Simulation summary

* (Mg, Nb)-codoped t-HfO₂ (P42/nmc) with dopants on 3.12% and 6.25% of cation sites, respectively, zero external stress, random alloy modelled by one Hf₂₉Nb₂MgO₆₄ SQS: DFT-r2SCAN (remark: not checked against measurements; the tetragonal cell has distorted in this method) smallest of the three pseudocubic lattice parameters 5.056 Å, intermediate axis length of the pseudocubic unit cell 5.080 Å, length of the longest pseudocubic cell edge 5.222 Å
* monoclinic HfO2 [P21/c], C on O's site next to Sn on Hf's site, on the O site with 3 Hf neighbours at a mean 2.08 Å, net spin 2 μB at charge 0 and 1 μB at charge -1, in a metastable form at charge -1: DD-r2SCAN (remark: one charge is never the lowest (negative U); the spin is unsure; the host also self-traps holes; such values missed their lab check) PL band width W(0 K) for hole capture by the -1 state 0.51 eV
* Mo [Im-3m], ordered Nb-for-Mo substitution (1 per 16 Mo sites), charge-neutral Mo₁₅Nb cell with Pm-3m symmetry: DFT-r2SCAN (remark: good to about 1 Å³) volume change per Nb atom relative to the pure host 2.2 Å³
* hexagonal La₂O₃, Zn dopant on a La site, charge -2, spin 1/2, about Cs symmetry, nucleus: La with 7 O at 2.34 to 2.76 Å, 6.16 Å from the atom with the most spin: DD-PBE0 on HSE06 geometries (remark: this charge is never the stable one; the isotropic part lacks core polarization) isotropic part of the ¹³⁹La hyperfine tensor 30.7 MHz, anisotropic ¹³⁹La hyperfine coupling constant b (A∥ = a + 2b) 0.22 MHz
* amorphous oxide of Ga and Zn in the atomic ratio 1:2, O atom (of a hydroxyl; neighbours Ga at 1.91 Å (which has 4 O), Zn at 1.96 Å (3 O), Zn at 2.18 Å (5 O); H at 1.008 Å; 1.01 Å from the defect) at an O vacancy holding two H (charge +2; as one H on metal and a hydroxyl; the missing O was bonded to 1 Ga and 3 Zn; nearest metals Zn at 1.7 Å, Zn at 2.0 Å, Zn at 2.9 Å, Ga at 3.0 Å and Zn at 3.1 Å): DFT-r2SCAN (remark: not checked against measurements; a learned potential made the glass; includes a lasting rearrangement of the glass; without the cell's charged background, about 0.2 eV higher per unit of positive charge; with the core hole its sign may differ) initial-state ΔBE(O 1s) vs. the O mean in the defect-free film 0.88 eV, initial-state O 1s core-level binding energy shift relative to the same atom in the defect-free structure 1.44 eV
* adsorbate-free Co(0001), N atom (bonded to 2 C and Si; one of 3 alike) of intact adsorbed SiH(NMe2)3, coverage = 1.19/nm2: r2SCAN+rVV10 (remark: at best metastable, as a reacted form is lower) N–C bond length 1.45 Å, N–Si bond length 1.70 Å, height z (z = 0 at the top heavy atom of the adsorbate-free surface) 3.8 Å
* amorphous mixed oxide of indium, gallium and zinc in the atomic proportions 2:3:1, O atom (neighbours Ga at 1.94 Å (which has 5 O), In at 2.07 Å (6 O), In at 2.16 Å (6 O); 3.02 Å from the defect) at interstitial H (charge -1; as H on metal; nearest metals In at 1.8 Å, Ga at 1.9 Å, In at 2.5 Å, Zn at 2.6 Å and In at 3.2 Å): HSE06 ΔSCF on r2SCAN geometries (remark: not checked against measurements; a learned potential made the glass; usually not the lowest form at this charge; without the cell's charged background, about 0.2 eV higher per unit of positive charge) ΔEB(O 1s) with respect to the pristine-film O average -0.76 eV
* wurtzite AlN, complex of a Ge dopant on an Al site and a Ge dopant on an Al site, lowest-energy configuration for each charge state: DD-r2SCAN (remark: not checked against measurements) algebraically smallest eigenvalue of Pij, the elastic dipole tensor, in the 0 charge state (positive if the crystal expands) 6.1 eV, middle principal value of the elastic dipole tensor Pij at q = 0 (positive = expands the crystal) 7.5 eV, maximum eigenvalue of the elastic dipole tensor Pij for q = 0 (positive = expansive) 20.3 eV
* gaseous Al(CH2SiMe3)Cl2, name: dichloro(trimethylsilylmethyl)aluminium: G0W0@ωB97X-D3(BJ)//ωB97X-D3(BJ) (remark: not checked against measurements) binding energy of occupied level 8 counted down from the HOMO, degenerate levels counted once 13.8 eV, binding energy of occupied level 9 counted down from the HOMO, degenerate levels counted once 14.2 eV, binding energy of occupied level 10 counted down from the HOMO, degenerate levels counted once 14.5 eV, binding energy of occupied level 11 counted down from the HOMO, degenerate levels counted once 14.9 eV, binding energy of occupied level 12 counted down from the HOMO, degenerate levels counted once 15.3 eV, binding energy of occupied level 13 counted down from the HOMO, degenerate levels counted once 16.0 eV
* wurtzite Al₀.₆₇Sc₀.₃₃N(0001) capacitor with Ru(0001) electrodes under short-circuit boundary conditions, 8 cation planes thick, ordered alloy with zigzag chains of the rarer cation, hcp Ru strained to fit the film, abrupt single-domain model, with 1/3 N added for each outermost cation at its top interface, polarized away from the top interface: r2SCAN+rVV10 (remark: not checked against measurements) out-of-plane electric field in the film (negative when opposite to the polarization) -1.8 MV/cm
* 4H-SiC (P63mc) with O on 6.25% of the C sites (3.0×10²¹ cm⁻³), periodic array of neutral dopants, site beside 4 Si (hexagonal), at the undoped r2SCAN lattice, site symmetry m, no spin-orbit coupling: LAK on r2SCAN geometries (remark: not checked against measurements; the structure may be peculiar to so small a cell; another form is close in energy, and other methods may prefer it) theoretical in-gap impurity band centroid above the valence band edge 1.38 eV, theoretical bottom of the impurity band in the band gap, measured from the valence band maximum 0.36 eV, theoretical highest energy of the in-gap dopant band relative to the VB edge 1.87 eV, electron occupancy of the impurity band in the bandgap 100 %, O character of the in-gap impurity band 5 %, proportion of the impurity-induced gap states on the oxygen atom's nearest neighbours 44 %
* MoO₂Br₂* dissociation into MoO₂Br* and Br* on Si-terminated Mo₃Si(110) with 14.8 preadsorbed H atoms per nm², slab area 1.35 × 10⁻¹⁴ cm² per cell: harmonic transition-state theory on RPBE//rev-vdW-DF2 (remark: the layer rearranges into a higher form than its reference, and a lower one may exist; the barrier may be too high, as the path starts above the reactants' lowest state; may be too fast, as any rise to the separated fragments isn't counted) log10 k_fwd (s⁻¹) at 200 °C 1.0, log10 k_fwd (s⁻¹) at 300 °C 3.1, log10 k_fwd (s⁻¹) at 400 °C 4.6